Calculated properties

r²SCAN+rVV10 gives ordered InSb0.5As0.5(010) [P212121, orthorhombic] a γ_surf of 0.43 J/m².